Calculated properties

Ba₂HgPSb [#2], neutral missing Hg atom, 30-atom cell, from the pure elements / r²SCAN / formation energy 1.4 eV
Cu2Al3 [P-3m1], (11-20) surface, 6.1 Å film / PBEsol / γ_surf 1.2 J/m^2
CaGa₂As₂ [#194], Bi substitutional on As, 3.57% Bi / r²SCAN / cell length a 3.990 angstrom / cell length c 16.77 angstrom / mean dopant-site bond length (CN = 3) 2.710 angstrom / change in cell volume per atom 0.949 %
TiNbRu2 [P4/mmm], (110) surface, 6.5 Å film / r²SCAN / average nearest-neighbor distance 2.623 angstrom / slab thickness d between the centres of the outermost atoms 4.619 angstrom / minimum interatomic distance 2.543 angstrom
TaRu₅Si₄ (1 1 0) [#123], 4.1 Å film / PBEsol / workfunction 4.8 eV
SrScSb [#139], neutral missing Sb atom, 30-atom cell / r2SCAN+SOC / density of states N(E) averaged over approximately EF ± 0.4 eV 1.082 states/eV per atom
RhPt₃ (1 1 1) [#221], 9.0 Å film / HSE06 (remark: doubtful) / density of states N(E) averaged over approximately EF ± 0.2 eV 1.213 states/eV per atom
Ge₁₀Si₅C [#6], In substitutional on Ge (site 3 of 10), 1 in 20 / LDA (remark: doubtful: it includes the strain energy of another functional's geometry) / substitutional energy 0.7 eV
Ge₂Si (1 0 0) [#5], 8.3 Å film, hydrogen-capped / HISS / EA 3.0 eV
Hf₂TaGe₆ (0 0 1) [#21], 13.8 Å film / r²SCAN / theoretical energy band gap 0.0 eV
Mg5Ga2 [C2/c], (001) surface, 6.8 Å film / r²SCAN (remark: doubtful: it includes the strain energy of another functional's geometry) / γ_surf 0.8 J/m^2
IrNi₃Si₂ [#26], neutral missing Si atom (next to 4 Ir and 5 Ni), 24-atom cell, from the pure elements / SevenNet-l3i5 (machine-learned potential) / formation energy 2.6 eV
BaIrSbO6 [P312] / r2SCAN+D3(BJ)-ATM / theoretical widest band gap in the vicinity of the Fermi level 2.033 eV / theoretical HOMO-LUMO energy gap ΔEHL 0.342 eV
LaIrAl3 [I4mm] / PBEsol / density of states N(E) averaged over approximately EF ± 0.2 eV 0.612 states/eV per atom
SrRuGe₃ (11-20) [#194], 6.1 Å film / r²SCAN / theoretical energy band gap 0.0 eV
Cs₄KCuO₂Se [#123], Br substitutional on Se, 1 in 4 / mBEEF (remark: doubtful: the moment doesn't fit the electron count, so bands are partly filled on this k-mesh) / total magnetic moment per cell 0.752 μ_B / maximum spin magnetic moment on a single atom 0.006 μ_B
YMnAu4, (110) film, about 8 Å thick, with Ag for the outermost Au / PBEsol / workfunction 4.1 eV
HfTaGe (1 0 1) [#129], 10.2 Å film / r2SCAN+SOC (remark: doubtful: it includes the strain energy of another functional's geometry) / γ_surf 2.9 J/m^2
Sc5Sn3 [P63/mcm], Bi substituting for Sn, 1 in 12 / LDA (remark: doubtful: it includes the strain energy of another functional's geometry) / substitutional energy 0.1 eV
Ca₄Ag₄Bi₃Sb [#6] / r2SCAN+D3(BJ)-ATM / average volume per atom 26 Å^3/atom
KSnH (1 0 0) [#40], 7.0 Å film / PET-OMat-S+D3(BJ) (machine-learned potential) / γ_surf 0.4 J/m^2
TaCu5 [P4/mmm], (101) surface, 5.2 Å film / HSE06 / theoretical energy band gap 0.0 eV
Sc2HfN3 [P-3m1], P substituting for N (next to 3 Hf and 3 Sc), 1 in 12 / OFR2 / density of states N(E) averaged over approximately EF ± 0.4 eV 0.188 states/eV per atom
HfTa₂C₂ [#71] / MS-PBEl / theoretical energy band gap 0.0 eV
CoPd₅As [#123], neutral missing Pd atom (12-fold site), 28-atom cell / r²SCAN / total magnetic moment per cell 0.236 μ_B / maximum spin magnetic moment on a single atom 2.496 μ_B
In₄Ga₂Te₃Se₃ [#156], Bi substitutional on Te (site 3 of 3), 1 in 9 / HSE06+D3(BJ) (remark: doubtful: it includes the strain energy of another functional's geometry) / substitutional energy 1.6 eV
half-Heusler MgNiSb [F-43m], In substituting for Mg, 1 in 8 / PBEsol / density of states N(E) averaged over approximately EF ± 0.4 eV 0.436 states/eV per atom
In₄P₂AsSb [#8], Si substitutional on P (site 3 of 4), 1 in 8 / PBEsol+D3(BJ) (remark: doubtful: it includes the strain energy of another functional's geometry) / substitutional energy 1.3 eV
Sc6C2Bi3 [I4/mmm] / PBEsol (remark: without LO-TO splitting) / ω_max(Γ) 565 cm⁻¹
PtAu7 [Fm-3m], neutral Au vacancy (next to 10 Au and 2 Pt), 32-atom cell, Au-rich / GAM (remark: doubtful: it includes the strain energy of another functional's geometry) / formation energy 0.5 eV
In5Al3As4Sb4 [R3m] / HSE06 / theoretical HOMO-LUMO energy gap ΔEHL 0.121 eV
Al₆C₃N₂ [#166], In substitutional on Al (next to 1 C and 3 N), 1 in 18 / HSE12s / theoretical widest band gap in the vicinity of the Fermi level 0.493 eV / theoretical HOMO-LUMO energy gap ΔEHL 0.493 eV